First-principles data

With r2SCAN, we obtain for ScRh6Al5 [Cmmm] an average Bader volume per Sc atom of 8.9 Å³, an average Bader volume per Rh atom of 21.3 Å³ and an average Bader volume per Al atom of 5.5 Å³. Calculations on Cs2YPaSe4 [P2/m] with r2SCAN+rVV10 yield an average Bader volume per Cs atom of 36.9 Å³, an average Bader volume per Y atom of 15.8 Å³, an average Bader volume per Pa atom of 23.1 Å³ and an average Bader volume per Se atom of 36.7 Å³. Calculations on monoclinic K2YUS4 [P2/m] with r2SCAN+rVV10 yield an average Bader volume per K atom of 20.7 Å³, an average Bader volume per Y atom of 14.8 Å³, an average Bader volume per U atom of 21.4 Å³ and an average Bader volume per S atom of 32.8 Å³. With r2SCAN, we obtain for monoclinic Ba2Cu3ZnF14 [C2/c] an average Bader volume per Ba atom of 22.7 Å³, an average Bader volume per Cu atom of 7.4 Å³, an average Bader volume per Zn atom of 9.1 Å³ and an average Bader volume per F atom of 12.6 Å³. With r2SCAN, we obtain for HfNi5P [P4/mmm] an average Bader volume per Hf atom of 12.0 Å³, an average Bader volume per Ni atom of 12.1 Å³ and an average Bader volume per P atom of 13.0 Å³. With r2SCAN, we obtain for trigonal ZrSn2O6 [P-31m] an average Bader volume per Zr atom of 10.4 Å³, an average Bader volume per Sn atom of 9.8 Å³ and an average Bader volume per O atom of 13.3 Å³. Calculations on monoclinic Ba3Cu2Ag4 [C2/m] with r2SCAN yield an average Bader volume per Ba atom of 28.7 Å³, an average Bader volume per Cu atom of 24.1 Å³ and an average Bader volume per Ag atom of 29.7 Å³. With r2SCAN, we obtain for CaFe2O4-type NaRu2O4 an average Bader volume per Na atom of 7.5 Å³, an average Bader volume per Ru atom of 11.2 Å³ and an average Bader volume per O atom of 11.1 Å³. Calculations on orthorhombic Ca2RuB10 [Pbam] with r2SCAN yield an average Bader volume per Ca atom of 12.5 Å³, an average Bader volume per Ru atom of 17.2 Å³ and an average Bader volume per B atom of 9.5 Å³. With r2SCAN+rVV10, we obtain for monoclinic Hf4PTe5 [C2/m] an average Bader volume per Hf atom of 14.6 Å³, an average Bader volume per P atom of 23.8 Å³ and an average Bader volume per Te atom of 35.3 Å³. With r2SCAN+rVV10, we obtain for monoclinic SiBrCl [Cc] an average Bader volume per Si atom of 12.9 Å³, an average Bader volume per Br atom of 41.8 Å³ and an average Bader volume per Cl atom of 35.8 Å³. Calculations on VNi4Pt4 [P1] with r2SCAN yield an average Bader volume per V atom of 8.9 Å³, an average Bader volume per Ni atom of 10.5 Å³ and an average Bader volume per Pt atom of 16.6 Å³. With r2SCAN+rVV10, we obtain for hexagonal Li3Ca3Bi2Sb [P-62m] an average Bader volume per Li atom of 4.1 Å³, an average Bader volume per Ca atom of 15.8 Å³, an average Bader volume per Bi atom of 55.8 Å³ and an average Bader volume per Sb atom of 60.6 Å³. Calculations on CsNdNb2O7 [Pmc21] with r2SCAN yield an average Bader volume per Cs atom of 33.1 Å³, an average Bader volume per Nd atom of 15.5 Å³, an average Bader volume per Nb atom of 9.4 Å³ and an average Bader volume per O atom of 14.5 Å³. Calculations on orthorhombic Ag2AlF5 [Cmcm] with r2SCAN yield an average Bader volume per Ag atom of 18.7 Å³, an average Bader volume per Al atom of 3.0 Å³ and an average Bader volume per F atom of 12.4 Å³. With r2SCAN, we obtain for tetragonal Sr2Pd2Pt2P3 [I-4m2] an average Bader volume per Sr atom of 16.6 Å³, an average Bader volume per Pd atom of 18.2 Å³, an average Bader volume per Pt atom of 24.8 Å³ and an average Bader volume per P atom of 17.0 Å³. With r2SCAN, we obtain for orthorhombic TiPt6Cu5 [Cmmm] an average Bader volume per Ti atom of 8.5 Å³, an average Bader volume per Pt atom of 17.4 Å³ and an average Bader volume per Cu atom of 10.3 Å³. With r2SCAN, we obtain for tetragonal Ca4PdAu3 [I4/mmm] an average Bader volume per Ca atom of 13.7 Å³, an average Bader volume per Pd atom of 30.6 Å³ and an average Bader volume per Au atom of 32.8 Å³. With r2SCAN, we obtain for tetragonal BaPd2InGa [P4/nmm] an average Bader volume per Ba atom of 25.6 Å³, an average Bader volume per Pd atom of 24.0 Å³, an average Bader volume per In atom of 22.8 Å³ and an average Bader volume per Ga atom of 17.4 Å³. With r2SCAN+U, we obtain for monoclinic Tl2MoF5 [C2/c] an average Bader volume per Tl atom of 28.9 Å³, an average Bader volume per Mo atom of 12.9 Å³ and an average Bader volume per F atom of 14.8 Å³. Calculations on KTP-type KSnO(AsO4) with r2SCAN yield an average Bader volume per K atom of 20.6 Å³, an average Bader volume per Sn atom of 9.9 Å³, an average Bader volume per As atom of 7.7 Å³ and an average Bader volume per O atom of 16.4 Å³. Calculations on monoclinic GeV3O9 [Cc] with r2SCAN+U yield an average Bader volume per Ge atom of 6.0 Å³, an average Bader volume per V atom of 8.0 Å³ and an average Bader volume per O atom of 16.8 Å³. Calculations on orthorhombic Pd14AgTe [Amm2] with r2SCAN yield an average Bader volume per Pd atom of 15.4 Å³, an average Bader volume per Ag atom of 14.6 Å³ and an average Bader volume per Te atom of 17.9 Å³. Calculations on TlZnGaO4 [R3m] with r2SCAN yield an average Bader volume per Tl atom of 15.1 Å³, an average Bader volume per Zn atom of 10.4 Å³, an average Bader volume per Ga atom of 8.2 Å³ and an average Bader volume per O atom of 13.0 Å³.